When MoMn₃Ge₄ (space group R3, #146) is calculated with WC, the magnetic moment per atom is 0.74 μB per atom.
We ran HSE06@PBE on SnC (space group P6₃mc, #186) (8 GPa) and found that its calculated lowest direct bandgap is 2.051 eV.
We ran DFT (PBE) on Mo3ReS8 (space group P-6m2) and found that its DOS within ~0.4 eV of E_F is 0.269 states/eV per atom.
We ran DFT (PBEsol) on Cu₂ZnSnO₄ (space group P3̄m1, #164) ((0001) in-plane biaxial strain of -1.5%) and found that its calculated band gap is 0.00 eV.
When HfZr₃O₈ (space group C222, #21) is calculated with PET-OMat-S (machine-learned potential) (remark: without LO-TO splitting), the highest-frequency Γ mode without LO–TO splitting is 772 cm^-1.
We ran DFT (PBE) on Sn₃Ge₅C₂ (space group Imm2, #44) ((001) plane strained biaxially by +3%, remaining dimensions unchanged) and found that its energy relative to the unstrained structure is 17.28 meV/atom and its average of the two in-plane principal stresses (tension taken as positive) is 4.021 GPa.
We ran DFT (PBEsol) on ZrPtGe₂ (space group Pmn2₁, #31) and found that its lattice parameter along the a axis is 4.074 Å, its b is 6.154 Å, its lattice constant c is 5.542 Å, its theoretical density is 10.32 g/cm³, its mean distance to the closest neighbouring atom is 2.586 Å and its smallest first-neighbour distance of zirconium is 2.746 Å.
When Ag₃In₄Bi (space group Pm, #6) is calculated with PET-OMat-S (machine-learned potential), the average volume per atom is 24.5 Å³/atom.